Calculated properties

Within DFT (r2SCAN), the (10-10) surface of LiAuH2 [R-3m] (9.1 Å film) is found to have a surface energy of 0.57 J/m².

Within AM05, Pb₆S₅Te(0 1 0) surface [C2/m] (12.8-Å-thick slab) (remark: doubtful: it includes the strain energy of another functional's geometry) is found to have a surface energy of 0.40 J/m².

Within r2SCAN+SOC, the (010) surface of La3Au4Sn2 [C2/m] (4.7 Å film) (remark: doubtful: it includes the strain energy of another functional's geometry) is found to have a surface energy of 1.06 J/m².

Within vdW-DF-C09, Y₃IrAu₂In₃(10-10) surface [P-62m] (13.2-Å-thick slab) (remark: doubtful: it includes the strain energy of another functional's geometry) is found to have a surface energy of 1.63 J/m².

Within hybrid DFT (HSE06), NaAgIn₂Te₄(1 0 0) surface [I-42m] (6.4-Å-thick slab) is found to have a surface energy of 0.48 J/m².

Fe₂CoNi₄(1 1 0) surface [I4/mmm] (3.5-Å-thick slab) was studied in MEAM (force field), where its surface energy equals 2.00 J/m².

Within CHGNet 0.3.0 (machine-learned potential), Hf₃Si₂(1 0 1) surface [P4/mbm] (4.8-Å-thick slab) is found to have a surface energy of 1.67 J/m².

Within DFT (LDA), CaHgSn(10-10) surface [P6₃mc] (8.3-Å-thick slab) (remark: doubtful: it includes the strain energy of another functional's geometry) is found to have a surface energy of 1.12 J/m².

Within DFT (r2SCAN), Hf₂TiNi₂(0 0 1) surface [Immm] (12.6-Å-thick slab) is found to have a surface energy of 2.27 J/m².

Y₃Ru₂Zn(1 0 1) surface [P4/mmm] (12.9-Å-thick slab) was studied in GAM (remark: doubtful: it includes the strain energy of another functional's geometry), where its surface energy equals 1.82 J/m².

Within DFT-PBEsol, the (100) surface of PdCu8 [I4/mmm] (11.5 Å film) is found to have a surface energy of 1.91 J/m².

Within DFT-PBEsol, GaB₄As₅(1 0 0) surface [Imm2] (6.9-Å-thick slab) is found to have a surface energy of 1.18 J/m².

Within DFT (r2SCAN), the (001) surface of Ir4Rh3 [I4/mmm] (13.3 Å film) is found to have a surface energy of 2.54 J/m².

Within DFT-PBEsol, the (001) surface of Ta3W2C5 [Immm] (15.5 Å film) is found to have a surface energy of 2.81 J/m².

Within DFT (r2SCAN), the (010) surface of IrNi5 [Amm2] (6.4 Å film) is found to have a surface energy of 2.42 J/m².

Within DFT (r2SCAN), RbSrSb(1 0 0) surface [P4/nmm] (14.0-Å-thick slab) is found to have a surface energy of 0.40 J/m².

Within DFT-PBEsol, HfRhPdSn(1 1 0) surface [F-43m] (6.9-Å-thick slab) is found to have a surface energy of 1.44 J/m².

Within MACE-MPA-0 (machine-learned potential), BaSr₄Ca₈(0 0 1) surface [C2/m] (16.4-Å-thick slab) is found to have a surface energy of 0.40 J/m².

Mg₃Ir₂PdIn₃(10-10) surface [P-62m] (19.9-Å-thick slab) was studied in DFT-PBEsol, where its surface energy equals 1.40 J/m².

Sc₂TiZn₃(1 1 0) surface [P4/mmm] (9.1-Å-thick slab) was studied in DFT (r2SCAN), where its surface energy equals 1.57 J/m².

Within vdW-DF-cx, ScNi₂Al₂(1 0 0) surface [P4/nmm] (3.8-Å-thick slab) (remark: doubtful: it includes the strain energy of another functional's geometry) is found to have a surface energy of 1.68 J/m².

Within DFT (LDA), the (10-11) surface of Pt2NiIn4 [R-3m] (10.9 Å film) (remark: doubtful: it includes the strain energy of another functional's geometry) is found to have a surface energy of 1.05 J/m².

Ag₂TlAsS₄(0 1 0) surface [I222] (10.1-Å-thick slab) was studied in rSCAN (remark: doubtful: it includes the strain energy of another functional's geometry), where its surface energy equals 0.18 J/m².

Within PET-OMAD-S (machine-learned potential), ordered In₀.₂Al₀.₈P₀.₆Sb₀.₄(11-20) surface [R3m] (4.1-Å-thick slab) is found to have a surface energy of 0.58 J/m².

ordered Ba₀.₅Ca₀.₅ZnSn(11-20) surface [P-3m1] (4.7-Å-thick slab) was studied in optPBE-vdW (remark: doubtful: it includes the strain energy of another functional's geometry), where its surface energy equals 0.74 J/m².

The (110) surface of ZrPtCuAl [F-43m] (6.7 Å film) was studied in EAM (force field), where its surface energy equals 1.67 J/m².

RbHgBr₃(0 0 1) surface [C2/m] (20.4-Å-thick slab) was studied in DFT (r2SCAN), where its surface energy equals 0.09 J/m².

The (100) surface of V2GeO6 [C2/m] (6.9 Å film) was studied in MACE-MPA-0 (machine-learned potential), where its surface energy equals 0.55 J/m².

Within r2SCAN+SOC, the (100) surface of Au3AgSn2 [Cmcm] (12.0 Å film) (remark: doubtful: it includes the strain energy of another functional's geometry) is found to have a surface energy of 0.62 J/m².

Within DFT (r2SCAN), the (10-10) surface of Ba3Se2Po [P-3m1] (12.3 Å film) is found to have a surface energy of 0.81 J/m².

Mo₂RhNi(1 0 0) surface [I4/mmm] (3.7-Å-thick slab) was studied in DFT (r2SCAN), where its surface energy equals 2.61 J/m².

Within r2SCAN+SOC, the (10-11) surface of AlB2-type ZrB2 [P6/mmm] (8.6 Å film) is found to have a surface energy of 2.93 J/m².